monoclinic HfO2 (P21/c), Ba on Hf's site next to La on Hf's site
functional: hybrid DFT (HSE06)
remark: the host may rearrange around Ba_Hf–La_Hf(-1); the host may rearrange around Ba_Hf(0)
binding energy (positive if they attract) (Ba_Hf(0) + La_Hf(-1) → Ba_Hf–La_Hf(-1)): 0.25 eV